Computed values

DFT-r2SCAN predicts that S trapped at a vacancy in W (Pm-3n) (the lowest of the inequivalent W sites, S next to 8 W) (remark: not checked against measurements) has a binding energy of interstitial sulfur to the vacancy excluding ZPE (positive for attraction) of 5.63 eV and a ZPE-corrected binding energy of interstitial sulfur to the vacancy (positive for attraction) of 5.67 eV.
RPBE on rescaled r²SCAN geometries predicts that sulfur trapped by the aluminum vacancy in platinum dialuminide (Fm3̄m, no. 225) (S coordination: 4 Pt + 6 Al) (remark: not checked against measurements; the lowest interstitial has a host atom off its site, which may take a high barrier to reach; in the undisturbed crystal it would dissolve less, bind to vacancies much more strongly and perhaps move faster) has a binding energy of interstitial sulfur to the vacancy excluding ZPE (positive for attraction) of 0.64 eV and an Eb(S–vacancy) for interstitial S (positive = bound, incl. r²SCAN ZPE) of 0.64 eV.